{"formula": "monoclinic ZrTiSi₄", "sg": "C2/m, monoclinic", "case": "-0.5% (010) biaxial strain", "xc": "r2SCAN", "electronic DOS in a window of about ±0.4 eV centered on the Fermi energy [states/eV per atom]": 0.278, "strain energy per atom [meV atom⁻¹]": 0.681, "avg. in-plane stress (+ = tension) [GPa]": -1.268}